We ran r²SCAN+rVV10 on the reaction Al* + F* + HCOOH(g) → Al(HCOO)* + HF(g) at a top Al atom (originally bonded to 3 F and 3 O) on fluorinated (0001)-oriented alpha-phase Al<sub>2</sub>O<sub>3</sub>, fluorine areal density 10.2×10¹⁴ cm⁻² (1.37 nm² supercell with the surface rebuilt) (remark: not checked against measurements; the starting site has a lower form; the surface has many rebuilt forms, and lower ones may exist) and found that its ΔE<sub>rxn</sub> for the ligand-uptake step is -0.88 eV.
When the reaction Hf* + CH3CN(g) → Hf(CH3CN)* at a top Hf atom (originally bonded to already come out onto the surface, 6.3 Å from its site, and has 6 F) on fluorinated monoclinic HfO2(-111), with 18.3 F per nm² (in a rebuilt form of the surface, 1.31 nm² cell) is calculated with ωB97M-V//r²SCAN+rVV10 (remark: not checked against measurements; the surface has many rebuilt forms, and lower ones may exist; the surface is metastable, as it has a lower form), the ΔE<sub>rxn</sub> for the ligand-uptake step is -1.32 eV.
We ran RPBE//r²SCAN+rVV10 on the reaction AlCl* + F* + HCl(g) → AlCl2* + HF(g) at a top Al atom (originally bonded to 5 F) on α-AlF<sub>3</sub>(01-12) at its fivefold-coordinated site (A = 1.92 nm² per surface cell) (remark: not checked against measurements; a state may be metastable) and found that its ΔE<sub>rxn</sub> for the ligand-uptake step is 0.74 eV.
We ran rev-vdW-DF2//r²SCAN+rVV10 on the reaction Hf(C2H5)3* + F* + C2H6(g) → Hf(C2H5)4* + HF(g) at a top Hf atom (originally bonded to 6 F) on HfF4(100) (1.52 nm² cell) (remark: not checked against measurements) and found that its ΔE<sub>rxn</sub> for the ligand-uptake step is 3.84 eV.